Calculations on the (11-20) surface of In2PBi (R3m) (4.4 Å film) with GGA-PBE yield a theoretical band-gap energy of 1.35 eV.

Calculations on LiMg14Sn (Amm2) with GGA-PBEsol yield an electronic density of states near the Fermi level (within about 0.4 eV) of 0.404 states/eV per atom.

With GGA-PBEsol, we obtain for a sheet of TaSe₂ a workfunction of 5.47 eV.

With GGA-PBE, we obtain for a Fe atom occupying an Al lattice site (Fe_Al) (site 3 of 6) in trigonal Al₃N₂P (P3m1, No. 156) (1 out of 18) a substitution energy E_sub of 2.32 eV.

With PET-OMat-S (machine-learned potential), we obtain for a neutral native Ni interstitial (Niᵢ) in rhombohedral Zr₂PtNiSn₂ (R3m, No. 160) (supercell size: 24 atoms, reference: pure elements) a defect formation enthalpy ΔH_f of 0.52 eV.

Calculations on rhombohedral PbSn (112̄0) (R3̄m, No. 166) (film 8.5 angstroms in thickness) with GGA-PBEsol yield a mean nearest-neighbour (NN) spacing of 3.220 angstrom, a slab thickness between the outermost nuclei of 6.588 angstrom and a minimum nearest-neighbour distance of 3.094 angstrom.

Calculations on monoclinic MgCd₅Te₅Se (Cm, No. 8) with PET-OMat-S (machine-learned potential) yield a cell volume per atom of 34.8 A^3/atom.

Calculations on a Ge atom occupying a P lattice site (Ge_P) (site 1 of 2) in tetragonal LaYP₂O₈ (I4̄m2, No. 119) (25% Ge doping) with GGA-PBEsol (remark: doubtful: the moment doesn't fit the electron count, so bands are partly filled on this k-mesh) yield a total spin moment per cell of 0.763 μ_B and a max. atomic spin moment m_s of 0.088 μ_B.

With GGA-PBE, we obtain for cubic Al₃Ni (Pm3̄m, No. 221) a polycrystalline transverse sound velocity of 2.982 km s⁻¹ and a Debye temperature (elastic) of 412.3 K.

With GGA-PBEsol, we obtain for Hf substituting for Ta in AlB2-type TaB2 (P6/mmm) (under +0.75% of biaxial strain in the (0001) plane, 1 in 8) (remark: doubtful: it includes the strain energy of another functional's geometry) a substitution energy E_sub of -1.20 eV.

Calculations on Ti2CN (R-3m) with r²SCAN yield a cell volume per atom of 9.8 A^3/atom.

With GGA-PBE, we obtain for tetragonal LiAg (001) (I4₁/amd, No. 141) (film 4.5 angstroms in thickness) a surface energy per unit area of 0.71 J/m2.

Calculations on rhombohedral ZrSiC₂ (R3m, No. 160) with GGA-PBEsol yield a harmonic mean of the directional hole effective masses of 0.757 m_0.

With PBE+D3(BJ), we obtain for tetragonal PbF₄ (I4/mmm, No. 139) a theoretical band-gap energy of 1.98 eV.

With r²SCAN, we obtain for a neutral Nb-on-Sn antisite defect (Nb_Sn) in A15 Nb₃Sn (supercell of 32 atoms) (remark: doubtful: the average over energy may be far from the value at the Fermi level itself, and can even change the other way) an electronic density of states near the Fermi level (within about 0.4 eV) of 0.938 states/eV per atom.

With r²SCAN, we obtain for a neutral Cu interstitial in zinc-blende HfC (F-43m) (32-atom cell) a maximum host-atom displacement of 0.117 angstrom.